First-principles data

non-crystalline In-Ga oxide of metal composition In:Ga = 1:5, O atom (of a hydroxyl; neighbours Ga at 1.86 Å (which has 4 O), In at 2.11 Å (6 O); H at 1.001 Å; 1.0 Å from the defect) at interstitial H (charge -1; as a hydroxyl; nearest metals Ga at 2.2 Å, Ga at 2.3 Å, In at 2.7 Å, Ga at 3.3 Å and Ga at 3.6 Å) / LAK ΔSCF on r2SCAN geometries (remark: a learned potential made the glass; the structure isn't a minimum in HSE06; it may ionize in a larger cell; metals trap two of the electrons, and in HSE06 such forms are almost never as stable as charge +1; without the cell's charged background, about 0.2 eV higher per unit of positive charge) / EB(O 1s) − ⟨EB(O 1s, defect-free film)⟩: 0.49 eV
O vacancy near the interface of SiO2 on relaxed Si0.25Ge0.75(001), 0.1 Å into the Si0.25Ge0.75 from interface 1, total charge 0, reaction: Si-Si + HF → Si-F + H-Si / RPBE (remark: one path at one site in one model; an end point may not be fully relaxed; the path dips below its start; not checked against measurements) / Ea (forward): 1.66 eV